First-principles data

Q: What does DFT-r2SCAN give for a Si dangling bond (backed by two Si and one Ge, a model of the Pb1 centre) near the interface of SiO$_2$ on strained Si$_{0.75}$Ge$_{0.25}$(001), lattice-matched in-plane to Si (1.0 Å into the Si0.75Ge0.25 from interface 1, total charge -1, reaction: Si-H + H in a bond of the channel → bare Si + H2) (remark: one path at one site in one model; the bonds that change differ from those named; the reactants have a lower arrangement; the same calculation in HSE06 missed its lab check)?
A: The energy of the initial state relative to the neutral dangling bond alone, H2 in the gas and an electron at the conduction edge of Si0.75Ge0.25 is -0.01 eV.

Q: What does DFT-HSE06 give for the Si dangling bond with one Ge, one O and one Si neighbour near the interface of HfO$_2$/SiO$_2$ on (001)-oriented Si$_{0.75}$Ge$_{0.25}$ strained to Si (0.6 Å into the Si0.75Ge0.25 from interface 1, the upper (001) face of Si0.75Ge0.25 against SiO2, total charge -1, reaction: Si-H + H in a bond of the channel → bare Si + H2) (remark: one path at one site in one model; the bonds that change differ from those named; an end point may not be fully relaxed; this method missed its lab check)?
A: The energy of the initial state relative to the neutral dangling bond alone, H2 in the gas and an electron at the conduction edge of Si0.75Ge0.25 is 0.93 eV and the energy of the final state relative to the neutral dangling bond alone, H2 in the gas and an electron at the conduction edge of Si0.75Ge0.25 is -0.02 eV.